At the r2SCAN level, FeRh$_2$In (P4/mmm) (-1.5% uniaxial strain along [100]) shows a lowest optical phonon at the zone centre (negative if imaginary) of 132.3 cm⁻¹. At the PBEsol level, MgNi2In (P4/mmm) shows a resistivity at 300 K of 7.5 μΩ cm. At the r2SCAN+D4 level, MgCd$_3$S$_3$Se (P3m1) (at 1 GPa) (remark: without LO-TO splitting) shows a highest zone-center phonon of 332 cm-1. At the HSE06 level, TiRhCuAl (F$\bar{4}$3m) shows a lowest optical phonon at the zone centre (negative if imaginary) of 104.7 cm⁻¹.